First-principles data

NbCo3C4 (Pm-3m) by r²SCAN+rVV10 (remark: doubtful: it includes the strain energy of another functional's geometry) => energy of mixing ΔE_mix (reference states: NbC and CoC, both in space group Fm3̄m) 131.0 meV atom⁻¹
C₄CoNb₃ (Pm3̄m) by PBEsol (remark: doubtful: the cell and its end members may not have kept one structure) => energy of mixing ΔE_mix (reference states: NbC and CoC, both in space group Fm3̄m) 114.5 meV atom⁻¹